First-principles data

compound, symmetry, theory, result
tetragonal Ni9Fe2Ti, P4/mmm, r²SCAN, interband ε2 (3 eV) 18; interband ε2 (5 eV) 6.0
hexagonal AlNi6Ta, P6_3/mmc, r²SCAN, interband ε2 (0.5 eV) 43; interband ε2 (0.75 eV) 37; interband ε2 (1 eV) 45; interband ε2 (1.25 eV) 42; interband ε2 (1.5 eV) 43; interband ε2 (2 eV) 35
Mg3Rh4Si, R-3m, r²SCAN, interband ε2 (3 eV) 10; interband ε2 (5 eV) 6.7
orthorhombic Al2Au2Cu, Pmmn, r²SCAN, interband ε2 (0.5 eV) 87; interband ε2 (0.75 eV) 37; interband ε2 (1 eV) 18; interband ε2 (1.25 eV) 15; interband ε2 (1.5 eV) 9.8; interband ε2 (2 eV) 5.8
MgAl2, I41/amd, r²SCAN, interband ε2 (3 eV) 6.7; interband ε2 (5 eV) 1.4
tetragonal RuCaGe3, I4mm, r²SCAN, interband ε2 (3 eV) 12; interband ε2 (5 eV) 10
tetragonal Al4ZnSr2Si3, P-4m2, r²SCAN, interband ε2 (3 eV) 18; interband ε2 (5 eV) 6.0
orthorhombic ZnPd2Sc2, Immm, r²SCAN, interband ε2 (3 eV) 10; interband ε2 (5 eV) 9.5
tetragonal ordered Mg2.5Zn0.5Sn2, P4/mmm, r²SCAN, interband ε2 (3 eV) 10; interband ε2 (5 eV) 1.5
tetragonal AlNb5Sb2, I4/mcm, r²SCAN, interband ε2 (0.5 eV) 75; interband ε2 (0.75 eV) 53; interband ε2 (1 eV) 40; interband ε2 (1.25 eV) 35; interband ε2 (1.5 eV) 29; interband ε2 (2 eV) 23
cubic ZnAgZrMg, F-43m, r²SCAN, interband ε2 (0.5 eV) 5.4; interband ε2 (0.75 eV) 14; interband ε2 (1 eV) 25; interband ε2 (1.25 eV) 33; interband ε2 (1.5 eV) 24; interband ε2 (2 eV) 15
tetragonal PtPd2Co, P4/mmm, r²SCAN, interband ε2 (0.5 eV) 80; interband ε2 (0.75 eV) 63; interband ε2 (1 eV) 53; interband ε2 (1.25 eV) 41; interband ε2 (1.5 eV) 30; interband ε2 (2 eV) 22
cubic aluminum, Pm-3n, r²SCAN, interband ε2 (3 eV) 5.4; interband ε2 (5 eV) 1.3
Sr2AgAuBi2, P-6m2, r2SCAN+rVV10, interband ε2 (3 eV) 12; interband ε2 (5 eV) 6.3
La2AgZn3Sn4, P-4m2, r²SCAN, interband ε2 (3 eV) 17; interband ε2 (5 eV) 6.8
monoclinic AlPt2Mg2, C2/c, r²SCAN, interband ε2 (0.5 eV) 78; interband ε2 (0.75 eV) 71; interband ε2 (1 eV) 47; interband ε2 (1.25 eV) 28; interband ε2 (1.5 eV) 19; interband ε2 (2 eV) 15
cubic AlCoFeSi, F-43m, r²SCAN, interband ε2 (0.5 eV) 31; interband ε2 (0.75 eV) 30; interband ε2 (1 eV) 22; interband ε2 (1.25 eV) 18; interband ε2 (1.5 eV) 17; interband ε2 (2 eV) 18
CaCuAl, P-62m, r²SCAN, interband ε2 (3 eV) 8.8; interband ε2 (5 eV) 3.8
tetragonal Zn4Ag3MgCa2, P-4m2, r²SCAN, interband ε2 (0.5 eV) 97; interband ε2 (0.75 eV) 41; interband ε2 (1 eV) 25; interband ε2 (1.25 eV) 26; interband ε2 (1.5 eV) 16; interband ε2 (2 eV) 6.8
orthorhombic AlMoHf, Amm2, r²SCAN, interband ε2 (0.5 eV) 98; interband ε2 (0.75 eV) 60; interband ε2 (1 eV) 44; interband ε2 (1.25 eV) 37; interband ε2 (1.5 eV) 31; interband ε2 (2 eV) 27
monoclinic CuSc3Ge3, C2/m, r²SCAN, interband ε2 (3 eV) 13; interband ε2 (5 eV) 11
tetragonal Zr2HfScO, P4/mmm, r²SCAN, interband ε2 (0.5 eV) 42; interband ε2 (0.75 eV) 40; interband ε2 (1 eV) 37; interband ε2 (1.25 eV) 28; interband ε2 (1.5 eV) 23; interband ε2 (2 eV) 23
orthorhombic FeNb2Si2, Immm, r²SCAN, interband ε2 (3 eV) 18; interband ε2 (5 eV) 10
HfTiAuIn, P4mm, r²SCAN, interband ε2 (0.5 eV) 66; interband ε2 (0.75 eV) 39; interband ε2 (1 eV) 36; interband ε2 (1.25 eV) 26; interband ε2 (1.5 eV) 18; interband ε2 (2 eV) 15
tetragonal Ga2ZnIr4Mg, P4/mmm, r²SCAN, interband ε2 (3 eV) 13; interband ε2 (5 eV) 6.1
tetragonal In5IrSc, P4/mmm, r²SCAN, interband ε2 (0.5 eV) 37; interband ε2 (0.75 eV) 38; interband ε2 (1 eV) 33; interband ε2 (1.25 eV) 26; interband ε2 (1.5 eV) 25; interband ε2 (2 eV) 24
tetragonal CuNiCaGe2, I-4m2, r²SCAN, interband ε2 (0.5 eV) 36; interband ε2 (0.75 eV) 24; interband ε2 (1 eV) 15; interband ε2 (1.25 eV) 11; interband ε2 (1.5 eV) 9.3; interband ε2 (2 eV) 5.3
tetragonal Fe2GdGe2, I4/mmm, r²SCAN, interband ε2 (3 eV) 11; interband ε2 (5 eV) 8.4
tetragonal Bi3SnAg4Ba2, P-4m2, r2SCAN+rVV10, interband ε2 (3 eV) 14; interband ε2 (5 eV) 6.1
orthorhombic In4RuCa, Pmma, r²SCAN, interband ε2 (0.5 eV) 34; interband ε2 (0.75 eV) 21; interband ε2 (1 eV) 17; interband ε2 (1.25 eV) 21; interband ε2 (1.5 eV) 29; interband ε2 (2 eV) 25
tetragonal YLaSb, I4/mmm, r2SCAN+rVV10, interband ε2 (0.5 eV) 26; interband ε2 (0.75 eV) 24; interband ε2 (1 eV) 19; interband ε2 (1.25 eV) 16; interband ε2 (1.5 eV) 13; interband ε2 (2 eV) 7.9
hexagonal PtZr6Se2, P-62m, r²SCAN, interband ε2 (3 eV) 14; interband ε2 (5 eV) 8.7